DFT results

SnGeTe2 [R3m], (11-20) surface, 10.7 Å film
functional: DFT (PBE)
computed smallest direct gap: 0.538 eV

AuInTe2 [R3m], (11-20) surface, 9.3 Å film
functional: DFT (PBE)
computed smallest direct gap: 0.788 eV